Calculations on C18H22I2N2O7 (space group C2) with r²SCAN+rVV10 yield a number of 2p electrons per carbon atom in filled states of 2.6, a normalized first moment of the occupied C 2p projected density of states about the VBM of -5.13 eV, a number of 1s electrons per hydrogen atom in filled states of 0.6, a normalized first moment of the occupied H 1s projected density of states about the VBM of -6.55 eV, a number of 2p electrons per oxygen atom in filled states of 4.7 and a normalized first moment of the occupied O 2p projected density of states about the VBM of -4.15 eV.